Relaxed structures from a DFT study of Ga on Zr's site next to N on O's site in ZrO2 (P21/c); on the O site with 3 Zr at a mean 2.09 Å

They can include metastable forms, forms that only their symmetry keeps from distorting, and reference structures, such as a clean host or a free molecule. Many lattices were held, and may come from another functional. Learned potentials proposed many of the starting structures, and made any amorphous part.

A supercell with the defect (1 Ga, 1 N, 95 O and 47 Zr atoms, charge +3, net moment 1 μB), relaxed in HSE06:
144
Lattice="-4.2917 -10.4497 -5.2508 4.2917 -10.4497 5.2508 -11.1685 5.2249 5.2802" pbc="T T T"
Zr -3.38 -10.241 -3.71
O -4.937 -9.118 -2.72
O -4.494 -11.811 -2.496
O -4.486 -6.582 -2.474
O -2.562 -14.712 -1.864
O -7.762 -9.544 -1.813
O -2.609 -9.532 -1.823
O -2.606 -4.36 -1.813
Zr -6.075 -10.691 -1.549
Zr -6.072 -5.434 -1.517
Zr -3.793 -13.295 -1.092
Zr -3.809 -8.059 -1.086
Zr -8.969 -8.046 -1.081
O -2.068 -17.341 -0.759
O -7.268 -12.185 -0.791
O -2.112 -6.976 -0.745
O -12.435 -6.932 -0.742
O -7.259 -6.911 -0.745
O -2.175 -12.032 -0.608
O -0.229 -19.624 -0.11
O -5.358 -14.395 -0.118
O -0.23 -14.369 -0.117
O -10.505 -9.181 -0.11
O -5.405 -9.185 -0.097
O -0.21 -9.175 -0.12
O -10.579 -3.996 -0.112
O -0.221 -3.962 -0.113
O -5.396 -3.932 -0.119
O -4.961 -11.724 0.105
O -10.082 -6.504 0.133
O -4.92 -6.498 0.148
O -8.19 -3.465 0.714
O -2.999 -13.998 0.772
O -8.164 -8.724 0.822
O -13.35 -3.535 0.81
O -3.051 -3.516 0.804
O -3.033 -8.863 0.907
Zr -1.301 -18.064 1.135
Zr -6.535 -12.869 1.096
Zr -1.254 -12.925 1.07
Zr -11.643 -7.619 1.127
Zr -6.508 -7.564 1.113
Zr -1.33 -7.634 1.126
Zr -11.664 -2.401 1.141
Zr -6.457 -2.401 1.144
Zr -1.32 -2.406 1.105
Zr -4.38 -10.265 1.396
Zr -4.23 -15.462 1.528
Zr 0.933 -15.48 1.538
Zr -9.379 -10.223 1.532
Zr 0.963 -10.222 1.475
Zr -9.408 -4.982 1.522
Zr -4.232 -5.006 1.54
Zr 0.924 -5.001 1.524
Zr -4.207 0.247 1.567
O -7.653 -11.309 1.836
O -7.707 -6.09 1.839
O -2.535 -6.135 1.837
O -7.686 -0.935 1.827
O -2.527 -0.902 1.838
O -2.527 -16.571 1.866
O -12.872 -6.183 1.929
O -2.806 -11.595 2.146
O -5.854 -14.371 2.498
O -0.634 -14.353 2.516
O -10.933 -9.099 2.53
O -0.622 -9.122 2.516
O -10.97 -3.877 2.522
O -0.652 -3.904 2.514
O -5.818 -3.844 2.51
O -5.803 1.344 2.5
O -5.519 -9.115 2.639
O -5.361 -17.03 2.748
O -5.392 -11.817 2.748
O -0.157 -11.801 2.697
O -10.484 -11.78 2.767
O -0.192 -6.566 2.752
O -10.498 -6.547 2.764
O -5.413 -6.519 2.77
O -10.503 -1.335 2.774
O -5.348 -1.333 2.752
O -8.629 -14.785 3.418
O -3.496 -14.749 3.404
N -2.704 -11.196 3.428
O -8.588 -9.524 3.429
O -3.499 -4.362 3.444
O -8.629 -4.272 3.392
O -8.59 0.949 3.352
O 1.628 -9.593 3.459
Zr -6.952 -15.959 3.719
Zr -12.037 -10.652 3.737
Zr -6.973 -5.396 3.739
Zr -1.765 -5.442 3.718
Zr -6.917 -0.211 3.726
Zr -6.939 -10.689 3.77
Zr -12.073 -5.436 3.764
Zr -12.065 -0.237 3.78
Ga -0.95 -10.495 3.851
Zr -4.839 -13.377 4.114
Zr -9.835 -13.292 4.18
Zr 0.509 -13.323 4.158
Zr -9.799 -8.035 4.153
Zr 0.563 -7.971 4.174
Zr -9.829 -2.802 4.174
Zr -4.688 -2.831 4.166
Zr -9.832 2.377 4.172
O -3.111 -12.066 4.296
Zr -4.793 -7.884 4.282
O -2.953 -7.038 4.39
O -8.118 -12.17 4.481
O 2.195 -12.184 4.461
O -8.106 -6.922 4.49
O -8.126 -1.671 4.494
O -0.965 -9.156 5.149
O -6.275 -9.171 5.182
O -6.25 -3.965 5.153
O -10.91 -11.703 5.406
O -5.795 -11.743 5.381
O -0.624 -11.717 5.361
O -10.92 -6.501 5.379
O -5.787 -6.507 5.407
O -0.657 -6.491 5.371
O -10.945 -1.277 5.411
O -5.774 -1.272 5.384
O -10.941 3.951 5.409
O -3.842 -8.871 5.872
O -9.028 1.666 6.025
O -9.08 -8.731 6.08
O 1.288 -8.698 6.083
O -9.035 -3.504 6.055
O -3.928 -3.518 6.062
Zr -2.19 -7.654 6.333
Zr -7.388 -7.642 6.418
Zr -7.337 -2.37 6.374
Zr -5.105 -10.25 6.783
Zr -5.126 -4.994 6.827
O -8.552 -11.372 7.139
O -3.437 -6.205 7.075
O -8.53 -6.104 7.112
O -8.552 -0.917 7.147
O -6.677 -9.127 7.794
O -6.682 -3.872 7.795
O -6.228 -6.575 8.03
Zr -7.784 -5.448 9.029
